Simulation summary

Crystal, Symmetry, Method, Result, experiment
Cs₂CaZn₂Se₂S₂, #12, PBEsol, total (electronic + ionic) dielectric constant 10, -
FeAg5PdCu2, Fmm2, EAM (force field), VRH shear modulus G 38.40 GPa; E_Hill 103.9 GPa; highest zone-center phonon frequency of the computed cell 203.8 cm-1; formation energy referenced to the Fmmm phases of FePd₆Cu₂ and FeAg₆Cu₂ 21.49 meV per atom; VRH Poisson's ratio 0.353; polycrystalline longitudinal sound velocity 4.113 km/s, -
AlIn3Br12, C2, rev-vdW-DF2, volume 30 A^3/atom, -
strontium dioxide (SrO₂), #71, HSE06, a-axis lattice constant 4.201 Å; lattice parameter b 4.444 Å; cell parameter along the c axis 4.893 Å; ρ 4.349 g cm⁻³; average distance from each atom to its closest neighbor 1.832 Å; minimum atomic pair distance r_min 1.471 Å, "SrO2 (tetragonal, I4/mmm): density 4.78 g/cm³ (298 K)"